DD-PBE0 on HSE06 geometries gives Se replacing O in α-quartz silica (P3$_2$21) (charge -1, spin 1/2, about C1 symmetry, nucleus: O with 2 Si at 1.60 to 1.62 Å, 4.09 Å from the atom with the most spin) (remark: this charge is never the stable one) an isotropic ¹⁷O hyperfine coupling a of -5.68 MHz, an axial ¹⁷O hyperfine coupling b (A∥ = a + 2b) of -0.54 MHz, a quadrupole coupling eQVzz/h of ¹⁷O of -5.12 MHz and a net spin on the atom (in its Voronoi cell) of 0.004 electrons.